Calculated properties

AuInAs$_2$ (No. 123); SCAN (remark: doubtful: it includes the strain energy of another functional's geometry); heat of formation 0.26 eV/atom
Mo$_5$TiN$_6$ (No. 164); DFT-LDA (remark: doubtful: it includes the strain energy of another functional's geometry); heat of formation -0.76 eV/atom
MgGa$_2$Sb$_2$ (No. 166); MACE-MPA-0 (machine-learned potential); heat of formation -0.15 eV/atom
Bi$_3$AsSeTe$_5$ (No. 8); PET-OMAD-S (machine-learned potential); heat of formation -0.19 eV/atom
HfMoN2 (P-6); PET-OMat-S (machine-learned potential); heat of formation -1.05 eV/atom
TlGaAlSb3 (Imm2); SevenNet-0 (machine-learned potential); heat of formation -0.07 eV/atom
EuNb$_2$O$_6$ (No. 123); MACE-MPA-0 (machine-learned potential); heat of formation -2.93 eV/atom
NaLaPb$_2$O$_6$ (No. 38); DFT (PBEsol); heat of formation -1.62 eV/atom
Mn$_3$SnC (No. 166); r2SCAN meta-GGA (remark: doubtful: it includes the strain energy of another functional's geometry); heat of formation -0.07 eV/atom
Mg$_2$Bi (No. 139); DFT-LDA; heat of formation -0.07 eV/atom
BiTaSe4 (P-6m2); PBE+D3(BJ); heat of formation -0.33 eV/atom
InGaAlAs$_3$ (No. 8); SevenNet-0 (machine-learned potential); heat of formation -0.36 eV/atom
Pb$_2$TiRuO$_6$ (No. 87); r2SCAN meta-GGA; heat of formation -1.83 eV/atom
Pt$_5$InP (No. 123); DFT (PBE); heat of formation -0.44 eV/atom
Si$_4$GeCSn$_2$ (No. 6); DFT (PBE); heat of formation 0.30 eV/atom
Hf$_5$VC$_4$ (No. 164); MACE-MPA-0 (machine-learned potential); heat of formation -0.62 eV/atom